First-principles data

Q: What does LAK give for NbSn2 [Fddd] (r2SCAN structure, axes a < b < c)?
A: The vF (Fermi-surface average) is 4.54 ×10⁵ m/s.

Task: estimate the DFT-r2SCAN result for an O atom (bonded to 1 Ga and 2 Zn; 3.65 Å from the defect) at an O vacancy (charge 0; the missing O was bonded to 1 In and 2 Ga; nearest metals Ga at 1.5 Å, Ga at 1.7 Å, In at 2.4 Å, In at 3.2 Å and Ga at 3.6 Å) in amorphous InGaZnO₄ quenched at 3 K/ps (remark: not checked against measurements; a learned potential made the glass; with the core hole its sign may differ).
Answer: initial-state O 1s core-level shift (CLS) from the mean O binding energy in the defect-free film -0.03 eV and initial-state O 1s core-level shift (CLS) from the same atom's binding energy in the pristine structure -0.11 eV

Task: estimate the DFT-r2SCAN result for vacancy-mediated W diffusion in CuAl₂ [I4/mcm, #140] (replacing aluminum, with an aluminum-site vacancy as its partner) (remark: not checked against measurements).
Answer: solute–vacancy binding enthalpy at 0 K (positive when the pair is bound) 0.24 eV

Q: What does transition-state theory on PBE0-D3(BJ) give for the gas-phase reaction Mg(NEt2)2 + NH3 → Mg(NH2)(NEt2) + HNEt2 (remark: not checked against measurements; the saddle lies below the separated products; the reactants first form a complex; the barrier from the reactants' complex may be much higher; at the collision or kT/h limit)?
A: The log10 of the effective first-order rate constant in s⁻¹ for 100 Pa of coreactant at 200 °C is 7.0.

Task: estimate the optB88-vdW//rev-vdW-DF2 result for adsorbed CH₄ on Mo(110) (remark: the same calculation in rev-vdW-DF2 missed its lab check).
Answer: adsorption energy E_ads (negative = bound) -0.16 eV

Q: What does PBEsol at r2SCAN's lattice give for interstitial H next to interstitial N in 4H-SiC [P63mc] (4H polytype, charge +1, Cs symmetry, local vibrational mode: the 2nd highest of 5, a bend or wag of H across its bond to C)?
A: The mode frequency (harmonic) is 1443 cm-1.

Task: estimate the DFT-r2SCAN result for vacancy-compensated Ba-doped Pca2₁ HfO₂, Ba on 3.12% of cation sites and vacancies on 1.56% of O sites (coherently strained (111) film, +3% biaxial, disorder represented by one Hf₃₁BaO₆₃ quasirandom cell, single ferroelectric domain, 1-axis long, 3-axis parallel to the fluorite-referenced polarization) (remark: not checked against measurements).
Answer: C44 74 GPa, C55 11 GPa and C66 83 GPa

Q: What does ωB97M-V//ωB97X-D3(BJ) give for the gas-phase dissociation MoCl4(NCMe) → MoCl3(NCMe) + Cl (NCMe: acetonitrile) (remark: not checked against measurements)?
A: The energy required to break the bond at T = 0 K is 3.35 eV.

Q: What does r2SCAN+rVV10 give for the reaction Cl* + H* → HCl(g) (recombinative desorption) at neighbouring atoms of two dimers in one row (Si-Cl and Si-H) on otherwise bare Si(001)-2×1 with one Sn atom in the nearest like top site that isn't bonded to the site (lateral cell area of 2.36 nm²) (remark: the saddle may be that of another motion)?
A: The ZPE correction to Ea is -0.05 eV.

Task: estimate the DFT-r2SCAN result for [11̄00] symmetric tilt grain boundary with (112̄4) boundary plane in hcp Ti (remark: not checked against measurements; r2SCAN puts another bulk phase lower; may depend on the cell's size; the boundary is a wide layer).
Answer: ideal fracture energy referenced to plain, relaxed crystal surfaces 3.69 J/m2

Q: What does r2SCAN+rVV10 give for an unsupported (001) nanosheet comprising 6 cationic layers of orthorhombic Pca21-ZrO₂ (polar c axis, 1 H₂O adsorbed on each surface per 27 Å² cell, surfaces labeled by the as-cut polarization) (remark: not checked against measurements; the film left that phase as it relaxed, and what it became depends on the search)?
A: The average bond length of 2-fold coordinated O at the positive polar surface is 1.99 Å, the avg. Bader charge of O (CN = 2, +P surface) is -1.24 e, the average bond length of 3-fold coordinated O at the positive polar surface is 2.15 Å, the avg. Bader charge of O (CN = 3, +P surface) is -1.35 e, the average bond length of OH coordinated to 2 cations on the positively polarized surface is 2.20 Å and the average Bader charge of OH coordinated to 2 cations on the positively polarized surface is -0.68 e.

Task: estimate the r2SCAN+rVV10 on rescaled rev-vdW-DF2 geometries result for B in place of one Ni atom 0.7 Å below the Si-terminated NiSi2(111) surface (remark: the same calculation in rev-vdW-DF2 missed its lab check on pure metals).
Answer: reaction energy for substituting B for Ni, consuming BH₃(g) and releasing 3/2 H₂(g) and ferromagnetic Ni(s) 1.93 eV and segregation energy E_seg with respect to the same type of site at a depth of 3.8 Å (negative if this site is favoured) -0.64 eV

Q: What does HSE06 ΔSCF give for a Zr atom (bonded to 6 O at 2.04 to 2.36 Å; 2.1 Å from the defect's centre; 6.3 Å into the orthorhombic Hf0.5Zr0.5O2 from the interface) at an O vacancy (charge 0; 5.7 Å into the orthorhombic Hf0.5Zr0.5O2 from the interface) in a stack of (100)-oriented orthorhombic Hf₀.₅Zr₀.₅O₂ on amorphous SiO₂ (remark: atoms' shifts narrowly missed their lab check; one small model of the interface; the alloy is an ordered stand-in)?
A: The core-level Zr 3d binding-energy shift (relative to the mean line inside the orthorhombic Hf0.5Zr0.5O2 without the defect) is -1.01 eV.

Task: estimate the unimolecular rate theory on ωB97M-V//PBE0-D3(BJ) result for gaseous HCl (p = 10 Pa, p(N₂) = 100 Pa) (remark: this method missed its lab check on main-group rates).
Answer: log10 of an upper bound on the total one-step unimolecular decomposition rate in s⁻¹ at 100 °C -52.8, log10 of an upper bound on the total one-step unimolecular decomposition rate in s⁻¹ at 200 °C -40.2, log10 of an upper bound on the total one-step unimolecular decomposition rate in s⁻¹ at 300 °C -32.0 and log10 of an upper bound on the total one-step unimolecular decomposition rate in s⁻¹ at 400 °C -26.3

Task: estimate the LAK on r2SCAN geometries result for an O atom (bonded to 3 Ga; 2.69 Å from the defect) at an O vacancy (charge 0; the missing O was bonded to 3 Ga; nearest metals Ga at 1.4 Å, Ga at 1.6 Å, Ga at 2.1 Å, Ga at 2.8 Å and Ga at 3.4 Å) in amorphous indium gallium zinc oxide with an atomic ratio of In:Ga:Zn = 1:4:1 (remark: such values missed their lab check; a learned potential made the glass).
Answer: ¹⁷O C_Q 6.30 MHz

Task: estimate the HSE06-D3(BJ)//r2SCAN+rVV10 result for the reaction MoO2Cl2 → MoO2Cl* + Cl* on wurtzite CoO(0001) with 5.7 bridging OH per nm² (a model of cobalt's native oxide) (1.40 nm² cell) (remark: r2SCAN+rVV10 missed its lab check on barriers; includes a rearrangement of the surface; other bonds change too).
Answer: energy barrier with respect to the adsorbed state 0.52 eV

Task: estimate the RPBE on r2SCAN+rVV10 geometries result for isolated Au atom on a suspended pristine 1H-WSe₂ monolayer (remark: the same calculation in r2SCAN+rVV10 missed its lab check).
Answer: E_sheet + E_free atom − E_sheet+atom at the most stable site 0.25 eV and penetration transition-state energy vs. free atom 4.96 eV

Q: What does LAK on r2SCAN geometries give for an O atom (neighbours Zn at 1.84 Å (which has 3 O), Zn at 1.89 Å (4 O), Zn at 1.94 Å (4 O); 2.89 Å from the defect) at an O vacancy (charge 0; the missing O was bonded to 1 Ga and 2 Zn; nearest metals Ga at 1.6 Å, Zn at 1.7 Å, Zn at 2.4 Å, Zn at 2.8 Å and Zn at 2.8 Å) in a-Ga-Zn-O (cation ratio Ga:Zn = 1:5) (remark: such values missed their lab check; a learned potential made the glass)?
A: The ¹⁷O C_Q is 3.81 MHz and the quadrupole asymmetry parameter η is 0.36.

Q: What does ωB97M-V//ωB97X-D3(BJ) give for the gas-phase dissociative ionization e⁻ + Ti(NH2)2(NMe2)2 → Ti(NH2)(NMe2)2⁺ + NH2 + 2 e⁻ (remark: not checked against measurements)?
A: The thermodynamic threshold (T = 0 K) is 9.60 eV.

Q: What does transition-state theory on rev-vdW-DF2//r2SCAN+rVV10 give for the reaction RuCpEt(CO)2 → Ru(C5H5)Et(CO)* + CO (RuCpEt(CO)2 = dicarbonyl(cyclopentadienyl)(ethyl)ruthenium) on amorphous Al₂O₃ surface with an OH density of 7.2 nm⁻² (in-plane cell area 1.11 nm², pressure of the gas 10 Pa) (remark: this method missed its lab check on sticking probabilities; includes a surface proton's move; one patch of a glass that a learned potential made; the slab has a lower form; with estimated vibrations)?
A: The log10 of the site-normalised net rate (s⁻¹) at 150 °C, parallel reactions not considered is -17.5, the log10 of the site-normalised net rate (s⁻¹) at 250 °C, parallel reactions not considered is -14.5, the log10 of the site-normalised net rate (s⁻¹) at 350 °C, parallel reactions not considered is -12.5 and the log10 of the site-normalised net rate (s⁻¹) at 450 °C, parallel reactions not considered is -11.0.

Q: What does ωB97M-V//r2SCAN+rVV10 give for the etch reaction 1/2 Ga2O3(s) + 3 Hhfac(g) → Ga(hfac)3(g) + 1.5 H2O(g) of bulk Ga₂O₃ crystal [C2/m] (remark: only r2SCAN+rVV10 has a lab check's verdict)?
A: The net reaction energy per atom removed is -0.36 eV.

Q: What does HISS give for near-interface Zn_Al in an a-Al₂O₃/a-InGaZn₄O₇ stack (site in the amorphous Al₂O₃ film, 0.9 Å off interface 1, CN = 4 (O)) (remark: one site in one model; shallow levels aren't counted)?
A: The stable charge state q at EF = EV (amorphous InGaZn₄O₇) is 0.00 e and the stable defect charge for the Fermi level at the bottom of the conduction band of amorphous InGaZn₄O₇ is -1 e.

Task: estimate the DFT-HSE06 result for Ca2Ag7 [Cmcm] (r2SCAN structure, axes b < a < c).
Answer: vF (Fermi-surface average) 8.54 ×10⁵ m/s

Task: estimate the CCSD(T)//ωB97X-D3(BJ) result for cleavage of the ZrCl₂–OH bond in gas-phase ZrCl₂(OH) (remark: not checked against measurements).
Answer: energy required to break the bond at T = 0 K 5.77 eV

Task: estimate the transition-state theory on optB88-vdW//r2SCAN+rVV10 result for the reaction HfI4 → HfI3* + I* on bare cobalt(0001) (in-plane cell area 0.84 nm², pressure of the gas 10 Pa) (remark: r2SCAN+rVV10 missed its lab check on sticking probabilities; the product can fall back, so it assumes a further step that takes 1 s).
Answer: log10 of the site-normalised net rate (s⁻¹) at 150 °C, parallel reactions not considered -1.2, log10 of the site-normalised net rate (s⁻¹) at 250 °C, parallel reactions not considered -1.0, log10 of the site-normalised net rate (s⁻¹) at 350 °C, parallel reactions not considered -0.8 and log10 of the site-normalised net rate (s⁻¹) at 450 °C, parallel reactions not considered -0.7

Q: What does scalar-relativistic r2SCAN give for a single gas-phase pair of neutral O and In atoms (most stable electronic state found)?
A: The highest occupied orbital eigenvalue εH at 0.2 Å is -5.09 eV, the highest occupied orbital eigenvalue εH at 0.25 Å is -4.60 eV, the highest occupied orbital eigenvalue εH at 0.3 Å is -4.46 eV, the highest occupied orbital eigenvalue εH at 0.35 Å is -4.20 eV, the highest occupied orbital eigenvalue εH at 0.4 Å is -3.40 eV and the highest occupied orbital eigenvalue εH at 0.45 Å is -2.64 eV.

Q: What does LC-ωPBE-D3(BJ)/SMD//B3LYP-D4 with no outer waters and a literature proton hydration energy give for the reaction [Ta(OH)₃(H₂O)₃]²⁺ ⇌ [Ta(OH)₄(H₂O)₂]⁺ + H⁺ in aqueous solution (remark: the same calculation in ωB97M-V/SMD missed its lab check; the method's mean absolute error on like measurements is 4.1 log units)?
A: The pK_a at 25 °C is -6.7.

Task: estimate the RPBE//r2SCAN+rVV10 result for the reaction Sr* + F* + C2H6(g) → Sr(C2H5)* + HF(g) at a top Sr atom (originally bonded to 7 F) on SrF2(111) (1.29 nm² cell) (remark: not checked against measurements).
Answer: reaction energy of ligand uptake 3.54 eV

Task: estimate the r2SCAN+rVV10 result for a metal-ferroelectric-metal stack of (001)-oriented P4mm BaTiO₃ and Au(001) electrodes at zero bias (17 cation planes thick, ending in TiO2, fcc Au strained to fit the film, abrupt single-domain model) (remark: the same calculation in HSE06 missed its lab check; sensitive to the k-mesh; carriers spilled into the film in r2SCAN+rVV10, so barriers and fields reflect a pinned band edge, not the interface).
Answer: n-type SBH (polarization away from the interface) -0.08 eV, n-type Schottky barrier with polarisation pointing towards the interface -0.25 eV, hole SBH at the interface on the tail side of the polarization vector 2.28 eV and Φp (P pointing toward the interface) 2.45 eV

Q: What does r2SCAN+rVV10 give for HfO₂ in the antipolar Pbca structure, dual-substituted on the cation sublattice with 12.5% Al and 12.5% Nb (σ = 0, single SQS configuration, Hf₂₄Al₄Nb₄O₆₄) (remark: not checked against measurements)?
A: The relative energy (polar Pca2_1 phase = 0) is 19.6 meV per formula unit.

Q: What does HSE06 on r2SCAN geometries give for an In atom (neighbours O at 2.12, 2.14, 2.16 and 2.17 Å; nearest metal In at 3.04 Å; 4.9 Å from the defect) with the most spin in its sphere at an O vacancy holding one H (charge 0; as H on metal; the missing O was bonded to 4 In; nearest metals In at 2.0 Å, In at 2.2 Å, In at 2.2 Å, In at 2.7 Å and Zn at 3.6 Å) in amorphous In-Zn oxide (In:Zn = 2:1) (remark: not checked against measurements; a learned potential made the glass; it may ionize in a larger cell; this method's Ga and In couplings were 30 to 70% too small in two measured radicals; the isotropic part lacks core polarization; this form is never the stable one in HSE06)?
A: The isotropic part of the ¹¹⁵In hyperfine tensor is 2239 MHz, the smallest-magnitude eigenvalue of the In-115 hyperfine matrix is 2177 MHz, the ¹¹⁵In hyperfine coupling tensor principal component (intermediate in magnitude) is 2180 MHz and the largest-magnitude principal value of the ¹¹⁵In hyperfine tensor is 2359 MHz.

Task: estimate the PBEsol on r2SCAN geometries result for the recoil ejection of WCl from the surface of (110)-oriented tungsten with 4.7 × 10¹⁴ chlorine atoms/cm² added to its bare surface (kick along the outward normal to the group WCl as a whole with ligands that it shared with its neighbours, which has 10 W-W, 1 W-Cl and 2 Cl-W bonds to the surface and whose W lies 1.83 Å below the highest atom, 0.85 nm² cell at 0 K) (remark: the same calculation in r2SCAN missed its lab check on differences between elements' cohesive energies).
Answer: neutral WCl removal energy at frozen geometry 11.75 eV